First-principles data

Sc6Ge2SiS3 in C2/m, No. 12 | r²SCAN | D(EF) 0.22 per eV per atom
Sc6NiBr10 in P-1, No. 2 | r2SCAN+rVV10 shifted to the HSE06 gap | zero-frequency electronic refractive index 2.66 | optical permittivity ε_opt 7.06 | n(589 nm) 1.98 | double refraction at long wavelengths 0.086 | optical anisotropy Δn (589 nm) 0.285 | direct optical absorption onset E_onset at 1 μm⁻¹ 1.22 eV
C20H14SSe in P-1, No. 2 | r2SCAN+rVV10 | CBM effective mass 22.00 mₑ
Pr4O8PCl in Pmn2_1, No. 31 | r²SCAN | m*_DOS (electrons) 3.0 mₑ | effective density of states in the conduction band at 300 K 1.3e+20 cm⁻³ | energy offset of the second conduction band from the first 0.10 eV | effective hole mass 3.0 mₑ | density-of-states mass md* for holes 7.1 mₑ | VB effective density of states at 300 K 4.7e+20 cm⁻³
alpha-AuSe in C2/m | r2SCAN+rVV10 | bulk modulus 38 GPa
GaMg2CuSe4 in I-42m, No. 121 | HSE | calculated lowest direct bandgap 2.21 eV | bandgap calculated with spin–orbit coupling (SOC) 2.19 eV
SrGaIrO6 in P312 | r²SCAN | Fermi-level DOS including spin-orbit effects 0.29 per eV per atom
Co10Mn4VGe5 in R-3m, No. 166 | r²SCAN | D(EF) 0.26 per eV per atom
ZnB12H12 in P-1, No. 2 | r2SCAN+rVV10 | CBM effective mass 0.64 mₑ
TcMnBaO6 in P312, No. 149 | r2SCAN+U shifted to the HSE06 gap | calculated absorption onset relative to the band gap 0.11 eV | direct optical absorption onset E_onset at 10 μm⁻¹ 2.92 eV | α_dir(589 nm) 2.0 per μm | maximum theoretical PV efficiency for a 0.5-micrometer-thick absorber (direct absorption only) 14.5 %
Al2SrTe4 in Cccm, No. 66 | r2SCAN+rVV10 | second-order elastic constant C11 73.8 GPa | second-order elastic constant C12 16.6 GPa | second-order elastic constant C13 15.5 GPa | second-order elastic constant C22 48.7 GPa | second-order elastic constant C23 12.5 GPa | second-order elastic constant C33 49.9 GPa
BaHfP2O8 in P-3m1, No. 164 | r²SCAN | ⟨V_Bader⟩(Ba) 24.9 Å³ | ⟨V_Bader⟩(Hf) 9.8 Å³ | ⟨V_Bader⟩(P) 2.8 Å³ | ⟨V_Bader⟩(O) 16.8 Å³
Ta7Mo5 in Cmmm | r²SCAN | bulk modulus 230 GPa
La4Pd3Ga in Pmm2 | r²SCAN | ρλ along the worst axis 39.9 ×10⁻¹⁶ Ω m²
PdNaKF6 in P312, No. 149 | HSE | calculated lowest direct bandgap 4.67 eV | bandgap calculated with spin–orbit coupling (SOC) 4.62 eV
VCdTlF6 in Imma, No. 74 | r2SCAN+U | thallium 6s occupation number per atom 1.9 | band center ε_6s − E_VBM of occupied Tl states -3.44 eV | thallium 6p occupation number per atom 0.3 | band center ε_6p − E_VBM of occupied Tl states -4.83 eV | cadmium 4d occupation number per atom 10 | band center ε_4d − E_VBM of occupied Cd states -7.77 eV
BiGaBa4 in C2/c, No. 15 | r²SCAN | μ0M 0.035 T | spin polarization P at the Fermi energy 34 %
C2H8CdN4O8Re2S2 in P-1, No. 2 | r2SCAN+rVV10 | cadmium 4d occupation number per atom 10 | band center ε_4d − E_VBM of occupied Cd states -7.13 eV | rhenium 5d occupation number per atom 3.9 | band center ε_5d − E_VBM of occupied Re states -5.31 eV | carbon 2p occupation number per atom 1.9 | band center ε_2p − E_VBM of occupied C states -5.85 eV
In5Ag5Mg2 in Pmmm, No. 47 | r²SCAN | R at λ = 450 nm 79 % | R at λ = 550 nm 80 % | R at λ = 633 nm 76 % | R at λ = 650 nm 76 %
Nd3InS6 in Pnnm | r²SCAN | ⟨V_Bader⟩(Nd) 18.7 Å³ | ⟨V_Bader⟩(In) 15.1 Å³ | ⟨V_Bader⟩(S) 26.6 Å³
AuTh2 in I4/mcm, No. 140 | r²SCAN | distance between nearest gold atoms 3.02 angstrom | nearest-neighbour Th–Au distance 3.19 angstrom
Ca5Sn3Br16 in Cm | r2SCAN+rVV10 | calculated lowest direct bandgap 3.26 eV | bandgap calculated with spin–orbit coupling (SOC) 3.03 eV
La8NTe3S3 in R-3m | r2SCAN+rVV10 | ⟨V_Bader⟩(La) 26.9 Å³ | ⟨V_Bader⟩(N) 17.2 Å³ | ⟨V_Bader⟩(Te) 43.3 Å³ | ⟨V_Bader⟩(S) 29.9 Å³
CsSrI3 (cesium strontium iodide) in Cmcm, No. 63 | r2SCAN+rVV10 | Vzz at the Cs nucleus 1.78 ×10²¹ V/m² | asymmetry parameter η of the Cs EFG tensor 0.26 | absolute value of eQV_zz/h at the cesium nucleus 0.148 MHz | highest ν_NQR(Cs) 0.031 MHz | Vzz at the Sr nucleus 1.14 ×10²¹ V/m² | asymmetry parameter η of the Sr EFG tensor 0.02
CuLi6O4 in P4_2/nmc, No. 137 | HSE | calculated lowest direct bandgap 3.27 eV
YGdSe2F2 in P4mm, No. 99 | r²SCAN | selenium 4p occupation number per atom 4.6 | band center ε_4p − E_VBM of occupied Se states -1.95 eV | fluorine 2p occupation number per atom 5.6 | band center ε_2p − E_VBM of occupied F states -6.29 eV
PdCa3Sr in Pmn2_1, No. 31 | r2SCAN+rVV10 | R at λ = 450 nm 60 % | R at λ = 550 nm 71 % | R at λ = 633 nm 75 % | R at λ = 650 nm 76 %
BiZrHfAs in P-3m1, No. 164 | r²SCAN | CIE 1976 lightness 73 | CIE 1976 a* coordinate 2 | CIELAB b* -4 | CIELAB chroma 5
NbRh2Si in P4/mmm, No. 123 | r²SCAN | D(EF) 0.40 per eV per atom
CdPuF5 in C2/c | r²SCAN | Pu local moment 4.34 Bohr magnetons
SnYb in P4/mmm, No. 123 | r²SCAN | ytterbium 5d occupation number per atom 1.8 | occupied Yb 5d band center relative to the Fermi level -3.47 eV | ytterbium 4f occupation number per atom 13.8 | occupied Yb 4f band center relative to the Fermi level -0.50 eV | tin 5s occupation number per atom 1.2 | occupied Sn 5s band center relative to the Fermi level -7.43 eV
GaRh3La2 in R-3m, No. 166 | r²SCAN | gallium 4s occupation number per atom 1.1 | occupied Ga 4s band center relative to the Fermi level -7.29 eV | gallium 4p occupation number per atom 2.1 | occupied Ga 4p band center relative to the Fermi level -2.90 eV